First-principles data

cubic BeSe(110) with a tetragonal CuAl2(101) overlayer
functional: r2SCAN+rVV10
remark: this method failed a lab check: work of separation
work of separation W_sep: 0.567 J m⁻²

C2/c CaAl4O7(110) on R-3m KPrO2(10-14)
functional: r2SCAN+rVV10
work of separation W_sep: 1.81 J m⁻²
smallest cross-interface atomic separation: 1.75 angstrom
interface dipole (ID): 1.61 eV

R-3c Al2O3(0001) on R-3m Bi2Se3(0001)
functional: r2SCAN+rVV10
work of separation W_sep: 0.397 J m⁻²
smallest cross-interface atomic separation: 2.73 angstrom
interface dipole (ID): 0.396 eV

Cmcm SnSe(010) on P63mc AlN(10-10)
functional: r2SCAN+rVV10
work of separation W_sep: 0.960 J m⁻²
smallest cross-interface atomic separation: 2.26 angstrom
interface dipole (ID): -0.0365 eV

hexagonal Ti2GaC(0001) with a fcc Pb(111) overlayer
functional: r2SCAN+rVV10
work of separation W_sep: 2.68 J m⁻²
smallest cross-interface atomic separation: 2.83 angstrom
ΔΦ (film relative to the substrate): -1.22 eV

anti-PbCl2-type Cs2S(100) with a fcc Cu(100) overlayer
functional: r2SCAN+rVV10
remark: this method failed a lab check: work of separation
work of separation W_sep: 0.356 J m⁻²

hexagonal Mg(0001) with a cubic Laves phase YNi2(100) overlayer
functional: r2SCAN+rVV10
work of separation W_sep: 2.12 J m⁻²
smallest cross-interface atomic separation: 2.42 angstrom
ΔΦ (film relative to the substrate): 0.144 eV

orthorhombic Sb2S3(100) with a monoclinic SrNb2O6(010) overlayer
functional: r2SCAN+rVV10
work of separation W_sep: 0.618 J m⁻²
smallest cross-interface atomic separation: 2.31 angstrom
interface dipole (ID): -0.275 eV

monoclinic Gd3BiO3(001) with an orthorhombic SrZnO2(100) overlayer
functional: r2SCAN+rVV10
work of separation W_sep: 1.50 J m⁻²
smallest cross-interface atomic separation: 2.16 angstrom
interface dipole (ID): -0.784 eV

rhombohedral Al2O3(0001) with a monoclinic Te2O5(100) overlayer, lattice match 3
functional: r2SCAN+rVV10
work of separation W_sep: 1.25 J m⁻²
smallest cross-interface atomic separation: 1.80 angstrom
interface dipole (ID): 1.73 eV

orthorhombic BiF3(100) with a tetragonal GeO2(100) overlayer
functional: r2SCAN+rVV10
work of separation W_sep: 0.753 J m⁻²
smallest cross-interface atomic separation: 1.83 angstrom
interface dipole (ID): 0.755 eV

hexagonal MoN(10-10) with a CrB-type NiB(010) overlayer
functional: r2SCAN+rVV10
work of separation W_sep: 3.06 J m⁻²
smallest cross-interface atomic separation: 1.88 angstrom
ΔΦ (film relative to the substrate): 0.791 eV

I4/mmm In(001) on Pmmn CuTe(001)
functional: r2SCAN+rVV10
work of separation W_sep: 0.432 J m⁻²
smallest cross-interface atomic separation: 3.16 angstrom
ΔΦ (film relative to the substrate): -0.518 eV

cubic ScPd3(111) with a fcc Pt(111) overlayer
functional: r2SCAN+rVV10
work of separation W_sep: 4.26 J m⁻²
smallest cross-interface atomic separation: 2.77 angstrom
ΔΦ (film relative to the substrate): 1.32 eV

P63/mmc Hf(0001) on Pm-3m LaMg(111)
functional: r2SCAN+rVV10
work of separation W_sep: 2.40 J m⁻²
smallest cross-interface atomic separation: 3.11 angstrom
ΔΦ (film relative to the substrate): 2.06 eV

α-Al(100) with a cubic YSb(100) overlayer
functional: r2SCAN+rVV10
work of separation W_sep: 1.14 J m⁻²
smallest cross-interface atomic separation: 2.95 angstrom
ΔΦ (film relative to the substrate): -0.274 eV

TiO2(100) (P4_2/mnm) with a cubic RuSi(100) overlayer
functional: r2SCAN+rVV10
work of separation W_sep: 0.829 J m⁻²
smallest cross-interface atomic separation: 1.70 angstrom
interface dipole (ID): -0.632 eV

rhombohedral YOF(0001) with a β-KBiS2(11-20) overlayer
functional: r2SCAN+rVV10
work of separation W_sep: 0.325 J m⁻²
smallest cross-interface atomic separation: 2.51 angstrom
interface dipole (ID): -0.383 eV

rhombohedral RbNdSe2(0001) with a rhombohedral KLaO2(0001) overlayer
functional: r2SCAN+rVV10
work of separation W_sep: 0.969 J m⁻²
smallest cross-interface atomic separation: 2.70 angstrom
interface dipole (ID): -0.187 eV

P63/mmc Mg(0001) on R-3m Sr3P2O8(0001)
functional: r2SCAN+rVV10
remark: this method failed a lab check: work of separation
work of separation W_sep: 0.361 J m⁻²

trigonal La2O2Se(01-11) with a C49 ZrSi2(010) overlayer
functional: r2SCAN+rVV10
remark: this method failed a lab check: work of separation
work of separation W_sep: 1.17 J m⁻²

Fd-3m ZrMo2(100) on P213 PtAl(100)
functional: r2SCAN+rVV10
work of separation W_sep: 3.50 J m⁻²
smallest cross-interface atomic separation: 2.61 angstrom
ΔΦ (film relative to the substrate): -1.10 eV

sulvanite-type Cu3TaTe4(110) with a hexagonal Ti2InN(0001) overlayer
functional: r2SCAN+rVV10
remark: this method failed a lab check: work of separation
work of separation W_sep: 2.35 J m⁻²

tetragonal CdSiAs2(110) with a cubic CdTe(110) overlayer
functional: r2SCAN+rVV10
work of separation W_sep: 0.450 J m⁻²
smallest cross-interface atomic separation: 2.57 angstrom
interface dipole (ID): -0.0722 eV